Computed values

monoclinic HfO2 (P21/c), interstitial N next to interstitial N, charge -1, spin 1/2, about Ci symmetry, nucleus: O with 3 Hf at 2.06 to 2.11 Å and 1 N at 2.34 Å, 2.34 Å from the atom with the most spin, mean of 2 alike by HSE06 → Fermi contact hyperfine coupling a_iso of ¹⁷O -6.05 MHz, anisotropic ¹⁷O hyperfine coupling constant b (A∥ = a + 2b) -3.76 MHz, ¹⁷O nuclear quadrupole coupling e²Qq/h 2.29 MHz, quadrupolar asymmetry parameter ηQ 0.75, local spin population from Voronoi analysis 0.024 electrons, site-projected net spin of s character (PAW sphere) 0.001 electrons
amorphous InGaZnO4 of low density (5.53 g/cm³), O atom (bonded to 2 In and 2 Zn; 2.93 Å from the defect) at an O vacancy holding one H (charge +1; as H on metal; the missing O was bonded to 2 In and 1 Ga; nearest metals In at 2.1 Å, In at 2.2 Å, Ga at 2.9 Å, Zn at 3.8 Å and Zn at 4.1 Å) by r2SCAN (remark: such values missed their lab check; a learned potential made the glass) → C_Q(¹⁷O) -3.07 MHz, ηQ 0.84